First-principles data

formula	symmetry	system	functional	remark	result
RuSnPb7	No. 174	-	HISS	-	calculated E_g 0.00 eV
Ta3Si	I-4	(100) surface, 10.2 Å film	optB88-vdW	-	DOS within ~0.2 eV of E_F 0.772 states/eV per atom
Ba9Ga4 (110)	No. 87	d_slab = 9.4 Å	r²SCAN	-	DOS within ~0.2 eV of E_F 1.366 states/eV per atom
ordered LaIn0.25Ga0.75 (11-20)	No. 166	d_slab = 5.3 Å	PBEsol	doubtful: the cells may differ in a second way, such as a distortion that only some of them made, so their differences needn't come from the stated change	work function Φ 2.90 eV
ordered Ga0.25Al0.75As0.5Sb0.5	No. 115	Zn(Ga), 1/4 substitution	r2SCAN+SOC	-	ΔE_sub 0.51 eV
NbTi5Si6	Immm	-	HSE06	-	DOS within ~0.4 eV of E_F 0.418 states/eV per atom
CuPN2	No. 122	Te(P), 1/8 substitution	r²SCAN	-	unit-cell parameter a 4.497 angstrom; c 7.970 angstrom; average nearest-neighbor distance at the 4-coordinate dopant site 2.069 angstrom; relative variation of the volume per atom 5.300 %
Ca2CdI6	P-31m	-	optB86b-vdW	-	direction-averaged hole mass m_h (harmonic mean) 0.832 m₀
Heusler ErAu2In	-	-	PBEsol	-	DOS within ~0.2 eV of E_F 2.188 states/eV per atom; mean Fermi speed 2.049 10⁵ m/s; spin polarization P close to the Fermi level -78.87 %; maximum atom-resolved spin moment 2.539 μ_B
Ir4BiAs3S4	R3	-	PET-OMAD-S (machine-learned potential)	-	G_Hill 95.05 GPa; isotropic Young's modulus in the Voigt–Reuss–Hill (VRH) scheme 237.6 GPa; highest Gamma-point phonon wavenumber of the calculated cell 392.0 cm^-1; mixing energy relative to IrBiS and IrAsS in the P213 structure 42.41 meV/atom; VRH Poisson's ratio 0.250; polycrystalline longitudinal elastic wave velocity v_l 5.119 km/s
Ni8Al	I4/mmm	-	HSE06	-	maximum atom-resolved spin moment 0.822 μ_B
caesium bromide	-	(10-10) surface slab, thickness ≈ 13 Å, Tl substituted for the outermost Cs	PBEsol	-	calculated E_g 3.47 eV